[r2SCAN+U] inverse spinel manganese gallate (space group P4₁22, tetragonal): bulk modulus B = 195 GPa
[r2SCAN+rVV10] Ba3AuI5 (space group P-6m2): bulk modulus B = 28 GPa
[r2SCAN+U] barium cuprate (space group P4/mmm, tetragonal): bulk modulus B = 111 GPa; vs lab value: BaCuO2 (Im-3m): bulk modulus = 114 GPa
[r2SCAN] barium indium tantalate (space group Fm3̄m, cubic): bulk modulus B = 160 GPa